First-principles data

ZnBeTe2 in R3m, biaxial ε_∥ = +2.4%, (0001) plane by PBEsol on HSE06 bands+SOC -> electron mobility at 300 K (mean over directions) 236.4 cm²/(V s), electron mobility at 300 K (in the strained plane, on average) 271.7 cm²/(V s), electron mobility at 300 K (normal to the strained plane) 165.9 cm²/(V s), hole mobility at 300 K (mean over directions) 151.1 cm²/(V s), hole mobility at 300 K (in the strained plane, on average) 129.1 cm²/(V s), hole mobility at 300 K (normal to the strained plane) 195.2 cm²/(V s)
InSc2YN4 in I4/mmm by PBEsol on HSE06 bands+SOC -> electron mobility at 300 K (mean over directions) 230.9 cm²/(V s), electron mobility at 300 K (in the basal plane) 320.5 cm²/(V s), electron mobility at 300 K (along the stress) 320.5 cm²/(V s), electron mobility at 300 K (across the stress, on average) 186.1 cm²/(V s), hole mobility at 300 K (mean over directions) 92.93 cm²/(V s), hole mobility at 300 K (in the basal plane) 138.4 cm²/(V s)
AlBN2 in Pmc2_1 by PBEsol on HSE06 bands+SOC -> electron mobility at 300 K (mean over directions) 97.57 cm²/(V s), electron mobility at 300 K (in the strained plane, on average) 130.3 cm²/(V s), electron mobility at 300 K (normal to the strained plane) 32.15 cm²/(V s), hole mobility at 300 K (mean over directions) 56.59 cm²/(V s), hole mobility at 300 K (in the strained plane, on average) 73.27 cm²/(V s), hole mobility at 300 K (normal to the strained plane) 23.23 cm²/(V s)
ordered Sn0.125Si0.875 in P-4m2, biaxial ε_∥ = -0.5%, (001) plane by PBEsol on HSE06 bands+SOC (remark: doubtful) -> electron mobility at 300 K (mean over directions) 609.3 cm²/(V s), electron mobility at 300 K (in the strained plane, on average) 706.5 cm²/(V s), electron mobility at 300 K (normal to the strained plane) 415.0 cm²/(V s), hole mobility at 300 K (mean over directions) 2782 cm²/(V s), hole mobility at 300 K (in the strained plane, on average) 2919 cm²/(V s), hole mobility at 300 K (normal to the strained plane) 2508 cm²/(V s)
MgAl2GeN4 in I-42m, +3% biaxial strain in the (100) plane by PBEsol on HSE06 bands+SOC -> electron mobility at 300 K (mean over directions) 911.8 cm²/(V s), electron mobility at 300 K (in the strained plane, on average) 896.2 cm²/(V s), electron mobility at 300 K (normal to the strained plane) 943.1 cm²/(V s), hole mobility at 300 K (mean over directions) 60.64 cm²/(V s), hole mobility at 300 K (in the strained plane, on average) 39.04 cm²/(V s), hole mobility at 300 K (normal to the strained plane) 103.8 cm²/(V s)
Al2BAs3 in I-4m2 by PBEsol on HSE06 bands+SOC -> electron mobility at 300 K (mean over directions) 423.7 cm²/(V s), electron mobility at 300 K (in the basal plane) 577.3 cm²/(V s), electron mobility at 300 K (along c) 116.5 cm²/(V s), hole mobility at 300 K (mean over directions) 623.3 cm²/(V s), hole mobility at 300 K (in the basal plane) 685.8 cm²/(V s), hole mobility at 300 K (along c) 498.4 cm²/(V s)
zinc-blende AlN, under an applied pressure of 16 GPa by PBEsol on HSE06 bands+SOC -> electron mobility at 300 K (mean over directions) 528.9 cm²/(V s), hole mobility at 300 K (mean over directions) 23.08 cm²/(V s); vs expt.: AlN (P63mc) at ambient pressure: electron mobility = 426 cm²/(V s); AlN (wurtzite, P63mc) at ambient pressure: hole mobility = 14 cm²/(V s) (300 K, intrinsic)
AuScO2 in R-3m, biaxial ε_∥ = +1%, (0001) plane by PBEsol on HSE06 bands+SOC -> electron mobility at 300 K (mean over directions) 128.8 cm²/(V s), electron mobility at 300 K (in the strained plane, on average) 158.6 cm²/(V s), electron mobility at 300 K (normal to the strained plane) 69.17 cm²/(V s), hole mobility at 300 K (mean over directions) 71.26 cm²/(V s), hole mobility at 300 K (in the strained plane, on average) 91.62 cm²/(V s), hole mobility at 300 K (normal to the strained plane) 30.55 cm²/(V s)
zinc-blende CdSe in F-43m, +3% uniaxial strain along [111] by PBEsol on HSE06 bands+SOC -> electron mobility at 300 K (mean over directions) 752.0 cm²/(V s), electron mobility at 300 K (along the stress) 761.1 cm²/(V s), electron mobility at 300 K (across the stress, on average) 747.4 cm²/(V s), hole mobility at 300 K (mean over directions) 61.42 cm²/(V s), hole mobility at 300 K (along the stress) 28.91 cm²/(V s), hole mobility at 300 K (across the stress, on average) 77.68 cm²/(V s); vs expt.: unstrained CdSe (zincblende, F-43m): hole mobility = 10 cm²/(V s) (intrinsic); unstrained CdSe (β, F-43m): electron mobility = 500 cm²/(V s) (single crystal, 300 K, largest measured, nearly pure)
ordered Sc0.5Al0.5N in I4_1/amd, biaxial ε_∥ = -0.75%, (001) plane by PBEsol on HSE06 bands+SOC -> electron mobility at 300 K (mean over directions) 205.0 cm²/(V s), electron mobility at 300 K (in the strained plane, on average) 166.4 cm²/(V s), electron mobility at 300 K (normal to the strained plane) 282.3 cm²/(V s), hole mobility at 300 K (mean over directions) 117.6 cm²/(V s), hole mobility at 300 K (in the strained plane, on average) 129.1 cm²/(V s), hole mobility at 300 K (normal to the strained plane) 94.77 cm²/(V s)
Ba3Se2Te in P-3m1 by PBEsol on HSE06 bands+SOC -> electron mobility at 300 K (mean over directions) 42.23 cm²/(V s), electron mobility at 300 K (in the basal plane) 42.40 cm²/(V s), electron mobility at 300 K (along c) 41.89 cm²/(V s)
SnSi2Ge3 in I-4m2 by PBEsol on HSE06 bands+SOC -> electron mobility at 300 K (mean over directions) 542.4 cm²/(V s), electron mobility at 300 K (in the basal plane) 805.5 cm²/(V s), electron mobility at 300 K (along c) 16.25 cm²/(V s), electron mobility at 300 K (along the stress) 16.25 cm²/(V s), electron mobility at 300 K (across the stress, on average) 805.5 cm²/(V s), hole mobility at 300 K (mean over directions) 4086 cm²/(V s)
MgTe in F-43m by PBEsol on HSE06 bands+SOC -> electron mobility at 300 K (mean over directions) 436.1 cm²/(V s), electron mobility at 300 K (in the strained plane, on average) 436.1 cm²/(V s), electron mobility at 300 K (normal to the strained plane) 436.1 cm²/(V s), hole mobility at 300 K (mean over directions) 30.74 cm²/(V s), hole mobility at 300 K (in the strained plane, on average) 30.74 cm²/(V s), hole mobility at 300 K (normal to the strained plane) 30.74 cm²/(V s)
HfZrS4 in P2/m by PBEsol on HSE06 bands+SOC (remark: doubtful) -> electron mobility at 300 K (mean over directions) 26.72 cm²/(V s), electron mobility at 300 K (in the strained plane, on average) 21.64 cm²/(V s), electron mobility at 300 K (normal to the strained plane) 36.88 cm²/(V s), hole mobility at 300 K (mean over directions) 23.76 cm²/(V s), hole mobility at 300 K (in the strained plane, on average) 30.70 cm²/(V s), hole mobility at 300 K (normal to the strained plane) 9.881 cm²/(V s)
2H-WS2, uniaxial [11-20] strain of +2% by PBEsol on HSE06 bands+SOC -> electron mobility at 300 K (mean over directions) 288.5 cm²/(V s), electron mobility at 300 K (along the stress) 408.0 cm²/(V s), electron mobility at 300 K (across the stress, on average) 228.7 cm²/(V s), hole mobility at 300 K (mean over directions) 1048 cm²/(V s), hole mobility at 300 K (along the stress) 1403 cm²/(V s), hole mobility at 300 K (across the stress, on average) 871.1 cm²/(V s)
PdScP in F-43m by PBEsol on HSE06 bands+SOC -> electron mobility at 300 K (mean over directions) 60.87 cm²/(V s), hole mobility at 300 K (mean over directions) 710.7 cm²/(V s)
BeTe in F-43m, applied [110]–[001] shear of +2.25% by PBEsol on HSE06 bands+SOC -> electron mobility at 300 K (mean over directions) 372.8 cm²/(V s), hole mobility at 300 K (mean over directions) 716.1 cm²/(V s); vs expt.: unstrained BeTe (zincblende, F-43m): hole mobility = 20 cm²/(V s) (298 K)
WSTe in R3m by PBEsol on HSE06 bands+SOC -> electron mobility at 300 K (mean over directions) 327.6 cm²/(V s), electron mobility at 300 K (in the basal plane) 351.6 cm²/(V s), electron mobility at 300 K (along c) 279.7 cm²/(V s), electron mobility at 300 K (in the strained plane, on average) 351.6 cm²/(V s), electron mobility at 300 K (normal to the strained plane) 279.7 cm²/(V s), hole mobility at 300 K (mean over directions) 167.9 cm²/(V s)
K2PdH2 in I4/mmm by PBEsol on HSE06 bands+SOC -> electron mobility at 300 K (mean over directions) 57.92 cm²/(V s), electron mobility at 300 K (in the basal plane) 74.44 cm²/(V s), electron mobility at 300 K (along c) 24.89 cm²/(V s)
Si4C3Ge in I-42m, uniaxial [001] strain of +0.8% by PBEsol on HSE06 bands+SOC (remark: doubtful) -> electron mobility at 300 K (mean over directions) 3213 cm²/(V s), electron mobility at 300 K (along the stress) 4390 cm²/(V s), electron mobility at 300 K (across the stress, on average) 2625 cm²/(V s), hole mobility at 300 K (mean over directions) 197.5 cm²/(V s), hole mobility at 300 K (along the stress) 139.7 cm²/(V s), hole mobility at 300 K (across the stress, on average) 226.5 cm²/(V s)
half-Heusler SnPdHf in F-43m, under an applied pressure of 1.5 GPa by PBEsol on HSE06 bands+SOC -> electron mobility at 300 K (mean over directions) 234.9 cm²/(V s), hole mobility at 300 K (mean over directions) 116.9 cm²/(V s)
CdI2-type HfSe2, applied [1-100]–[11-20] shear of +5.4% by PBEsol on HSE06 bands+SOC -> electron mobility at 300 K (mean over directions) 46.01 cm²/(V s), hole mobility at 300 K (mean over directions) 104.7 cm²/(V s); vs expt.: HfSe2 (P-3m1): electron mobility = 1.589 cm²/(V s) (single crystal, Hall mobility, n-type, iodine-transported crystal, Hall effect)
PbZnP2 in I-42d by PBEsol on HSE06 bands+SOC -> electron mobility at 300 K (mean over directions) 15750 cm²/(V s), electron mobility at 300 K (in the basal plane) 17300 cm²/(V s), electron mobility at 300 K (along c) 12650 cm²/(V s), hole mobility at 300 K (mean over directions) 356.8 cm²/(V s), hole mobility at 300 K (in the basal plane) 389.3 cm²/(V s), hole mobility at 300 K (along c) 291.6 cm²/(V s)
Sn2GeSi in P-4m2, -0.5% biaxial strain in the (001) plane by PBEsol on HSE06 bands+SOC -> electron mobility at 300 K (mean over directions) 12620 cm²/(V s), electron mobility at 300 K (in the strained plane, on average) 11790 cm²/(V s), electron mobility at 300 K (normal to the strained plane) 14260 cm²/(V s), hole mobility at 300 K (mean over directions) 1828 cm²/(V s), hole mobility at 300 K (in the strained plane, on average) 1847 cm²/(V s), hole mobility at 300 K (normal to the strained plane) 1790 cm²/(V s)
MgKP in P4/nmm by PBEsol on HSE06 bands+SOC -> electron mobility at 300 K (mean over directions) 221.6 cm²/(V s), electron mobility at 300 K (in the basal plane) 240.6 cm²/(V s), electron mobility at 300 K (along c) 183.8 cm²/(V s), hole mobility at 300 K (mean over directions) 11.85 cm²/(V s), hole mobility at 300 K (in the basal plane) 17.09 cm²/(V s), hole mobility at 300 K (along c) 1.388 cm²/(V s)
WYN3 in Pm, biaxial ε_∥ = -1.2%, (001) plane by PBEsol on HSE06 bands+SOC -> electron mobility at 300 K (mean over directions) 100.8 cm²/(V s), electron mobility at 300 K (in the strained plane, on average) 139.0 cm²/(V s), electron mobility at 300 K (normal to the strained plane) 24.32 cm²/(V s), hole mobility at 300 K (mean over directions) 85.45 cm²/(V s), hole mobility at 300 K (in the strained plane, on average) 109.8 cm²/(V s), hole mobility at 300 K (normal to the strained plane) 36.71 cm²/(V s)
ScLiC in F-43m, uniaxial [111] strain of -2% by PBEsol on HSE06 bands+SOC -> electron mobility at 300 K (mean over directions) 261.1 cm²/(V s), electron mobility at 300 K (along the stress) 243.9 cm²/(V s), electron mobility at 300 K (across the stress, on average) 269.6 cm²/(V s), hole mobility at 300 K (mean over directions) 68.91 cm²/(V s), hole mobility at 300 K (along the stress) 110.7 cm²/(V s), hole mobility at 300 K (across the stress, on average) 47.99 cm²/(V s)
MgRbP in P4/nmm by PBEsol on HSE06 bands+SOC -> electron mobility at 300 K (mean over directions) 256.4 cm²/(V s), electron mobility at 300 K (in the basal plane) 274.4 cm²/(V s), electron mobility at 300 K (along c) 220.3 cm²/(V s), hole mobility at 300 K (mean over directions) 15.57 cm²/(V s), hole mobility at 300 K (in the basal plane) 21.43 cm²/(V s), hole mobility at 300 K (along c) 3.851 cm²/(V s)
GaAuHf in F-43m, biaxial ε_∥ = +3%, (001) plane by PBEsol on HSE06 bands+SOC -> electron mobility at 300 K (mean over directions) 258.9 cm²/(V s), electron mobility at 300 K (in the strained plane, on average) 355.7 cm²/(V s), electron mobility at 300 K (normal to the strained plane) 65.14 cm²/(V s), hole mobility at 300 K (mean over directions) 176.5 cm²/(V s), hole mobility at 300 K (in the strained plane, on average) 153.2 cm²/(V s), hole mobility at 300 K (normal to the strained plane) 223.2 cm²/(V s)
Al3PAs2 in P3m1, biaxial ε_∥ = +1.6%, (0001) plane by PBEsol on HSE06 bands+SOC -> electron mobility at 300 K (mean over directions) 432.9 cm²/(V s), electron mobility at 300 K (in the strained plane, on average) 469.8 cm²/(V s), electron mobility at 300 K (normal to the strained plane) 358.9 cm²/(V s), hole mobility at 300 K (mean over directions) 218.5 cm²/(V s), hole mobility at 300 K (in the strained plane, on average) 133.0 cm²/(V s), hole mobility at 300 K (normal to the strained plane) 389.4 cm²/(V s)
InPtZrLi in F-43m, biaxial ε_∥ = -1%, (001) plane by PBEsol on HSE06 bands+SOC -> electron mobility at 300 K (mean over directions) 36.16 cm²/(V s), electron mobility at 300 K (in the strained plane, on average) 37.10 cm²/(V s), electron mobility at 300 K (normal to the strained plane) 34.30 cm²/(V s), hole mobility at 300 K (mean over directions) 37.28 cm²/(V s), hole mobility at 300 K (in the strained plane, on average) 39.60 cm²/(V s), hole mobility at 300 K (normal to the strained plane) 32.64 cm²/(V s)
IrBa2H5 in I4mm by PBEsol on HSE06 bands+SOC (remark: doubtful) -> electron mobility at 300 K (mean over directions) 17.87 cm²/(V s), electron mobility at 300 K (in the basal plane) 17.73 cm²/(V s), electron mobility at 300 K (along c) 18.16 cm²/(V s)